Calculated properties

Within PBEsol, the band of the rock of CH3 bonded to Si (mixed with the antisymmetric Si-N stretch of N bonded to three Si; skeletal bend at Si bonded to three C and N; the 2nd highest in wavenumber of 4 such; one mode per cell) at the reacting site after the step N-H* + SiMe3(NMe2) → N-SiMe3* + HNMe2 on a-Si₃N₄ surface (4.3 NH₂ nm⁻², 4.3 NH nm⁻²) (cell area 1.2 nm²) (remark: not checked against measurements; one small patch, and a learned potential made the glass; the product may have lower forms; rough, from few k-points) is found to have a total in-plane IR intensity per cell (both components added) of 470 km/mol.

Within RPBE + harmonic transition-state theory on rescaled r2SCAN geometries and vibrations, S hopping between interstitial positions in tantalum disilicide (TaSi₂) [#180] (S on the Si site with that atom kicked out in the ground state, along the fastest diffusion direction, [001], H₂S and H₂ at 1 bar each, assuming a dilute solution and no compound formation) (remark: not checked against measurements; one saddle of the network is mostly a move of host atoms, with an assumed prefactor; reaching this path from the most stable site may cost more) is found to have a log10 permeability in atoms/(m·s) at 100 °C of -62.0, a log10 permeability in atoms/(m·s) at 400 °C of -25.8 and a log10 permeability in atoms/(m·s) at 800 °C of -8.9.